Formula & Space group & Functional & First-step weight loss due to O$_2$ release [%] \\
\hline
3R delafossite CuYO$_2$ & - & DFT (r2SCAN) & 4.3 \\
cubic Cu$_2$O & Pn$\bar{3}$m & DFT (r2SCAN) & 11.2 \\